AcGeHZn [P3m1, no. 156] was studied in HSE06 hybrid DFT, where its computed minimum vertical gap between the valence and conduction bands equals 1.64 eV, its computed band gap in the presence of spin-orbit coupling equals 0.66 eV and its computed minimum direct band gap with spin-orbit coupling equals 1.58 eV. C18H9N5 [P-1, no. 2] was studied in r2SCAN+rVV10 shifted to the HSE06 gap, where its long-wavelength refractive index equals 2.12, its ion-clamped dielectric constant equals 4.48, its real part of the complex refractive index at 589 nm equals 2.78, its double refraction at long wavelengths equals 0.949, its double refraction for 589 nm light equals 2.249 and its direct optical absorption onset E_onset at 1 μm⁻¹ equals 2.30 eV.